Calculated properties

Ti-Ta-Nb compound TiTa$_4$Nb$_5$ [#123] / PET-OMat-S (machine-learned potential) / wavenumber of the lowest-lying optical phonon at the Brillouin zone centre (negative if imaginary) 19.78 cm⁻¹
ScMoO$_2$ (scandium molybdenum oxide) [#166] / PBEsol / wavenumber of the lowest-lying optical phonon at the Brillouin zone centre (negative if imaginary) 157.7 cm⁻¹
Co-Pd-Al compound Co$_2$PdAl$_3$ [#123] / SevenNet-l3i5 (machine-learned potential) / wavenumber of the lowest-lying optical phonon at the Brillouin zone centre (negative if imaginary) 82.88 cm⁻¹
Mg-Rh-Cu-In compound Mg$_3$RhCu$_2$In$_3$ [#189] / MACE-MPA-0 (machine-learned potential) / wavenumber of the lowest-lying optical phonon at the Brillouin zone centre (negative if imaginary) 38.27 cm⁻¹
Y-Pd-Ga compound Y$_2$PdGa$_2$ [#12] / PBEsol / wavenumber of the lowest-lying optical phonon at the Brillouin zone centre (negative if imaginary) 71.87 cm⁻¹
Mo$_3$Co$_2$NiSi$_3$ (molybdenum cobalt nickel silicide) [#156] / PET-OMat-S (machine-learned potential) / wavenumber of the lowest-lying optical phonon at the Brillouin zone centre (negative if imaginary) 75.34 cm⁻¹
Ca-Ta-Ir compound CaTaIr [#129] / PET-MAD-S 1.6 (machine-learned potential) / wavenumber of the lowest-lying optical phonon at the Brillouin zone centre (negative if imaginary) 92.95 cm⁻¹
Sr-Ag-Zn compound Sr$_2$AgZn [#38] / PET-OMAD-S (machine-learned potential) / wavenumber of the lowest-lying optical phonon at the Brillouin zone centre (negative if imaginary) 85.50 cm⁻¹